Computed values

TlAsF4 (C2) by r2SCANh => computed direct band gap 5.670 eV
K2NaGaI4 (P2/m) by HSE => computed direct band gap 3.916 eV
Sc2AlGaN4 (C2/m), +1.2% biaxial strain in the (001) plane by r²SCAN => computed direct band gap 1.957 eV
zinc selenide, +3% uniaxial strain along [111], other dimensions held by GGA-PBEsol => computed direct band gap 1.047 eV; vs observed: unstrained ZnSe (cubic, F-43m): band gap 2.6 eV
orthorhombic strontium pyrotantalate (#63) by optB88-vdW => computed direct band gap 2.965 eV; vs observed: band gap 4.5 eV
rhombohedral magnesium hexafluorotitanate (#148) by DFT-LDA => computed direct band gap 4.583 eV
WTe2 (R3m), +3% biaxial strain in the (0001) plane, other dimensions held by HSE => computed direct band gap 1.127 eV
CsAlSe2 (Ama2), on the lattice of CsAlTe2 by RS-DDH => computed direct band gap 4.457 eV
anticotunnite lithium sulfide, -0.5% biaxial strain in the (100) plane by PBEsol+D3(BJ) => computed direct band gap 4.048 eV
Ba3OS2 (P-3m1) by HSE => computed direct band gap 3.202 eV
tetragonal BeCd3Se4 (#121) by DD-r2SCANH => computed direct band gap 2.434 eV
trigonal NaTlS (#156) by HSE => computed direct band gap 2.252 eV